Calculated properties

fcc Cu(110) with an ordered (1×1) O monolayer, smallest surface unit cell by DFT (r2SCAN) (remark: not checked against measurements; the layer's order was imposed; the layer has no moiré or disorder to scatter from) -> fraction of electrons reflected into a different band 0.00